Calculated properties

Task: estimate the BEEF-vdW result for a neutral missing nickel atom in NiRh (space group I41/amd) (36-atom cell).
Answer: density of states within about 0.4 eV of the Fermi level 1.668 states/eV per atom